Crystal  Symmetry  Case  Functional  Remark  E_form [eV atom⁻¹]
Dy5Co2In4  Pbam  -  PBE  -  -0.43
SiZr3O8  Pmmm  -  MACE-MPA-0 (machine-learned potential)  -  -2.98
tetragonal Al8Pd4Th  I4/mmm, no. 139  -  PET-OMat-S (machine-learned potential)  -  -0.69
rhombohedral Ag2NbO6Ta  R-3, no. 148  -  MACE-MPA-0 (machine-learned potential)  -  -2.04
Cu2CoAuP2  Pmn21  -  PET-OMat-S (machine-learned potential)  -  -0.06
Ir2PtNiAl4  Pm  -  SevenNet-0 (machine-learned potential)  -  -0.87
monoclinic Ag5In3O4  C2/m, no. 12  -  PBEsol  -  -0.22
orthorhombic AlAs4In5P2  Pmm2, no. 25  -  WC  doubtful: it includes the strain energy of another functional's geometry  -0.25
monoclinic In2N7Sc5  C2/m, no. 12  33% unlike-species pairs, C2/m ordering  PET-OMat-S (machine-learned potential)  -  -1.31
rhombohedral ordered Pb3P0.5As1.5  R-3m, no. 166  -  PET-MAD-S 1.6 (machine-learned potential)  -  0.19
trigonal CdMgTe3Zn  P3m1, no. 156  -  SevenNet-l3i5 (machine-learned potential)  -  -0.60
Sr2RuNbO6  I4/m  -  r2SCAN  doubtful: it includes the strain energy of another functional's geometry  -2.66
monoclinic C4TaTiV2  C2/m, no. 12  -  r2SCAN  doubtful: it includes the strain energy of another functional's geometry  -0.74
Eu2V2O5  Ima2  -  PBE+U  -  -2.80
Ag2PdH4  I4/mmm  -  r2SCAN  -  0.16
trigonal Ag2H8SiZn  P3m1, no. 156  -  AM05  doubtful: it includes the strain energy of another functional's geometry  0.40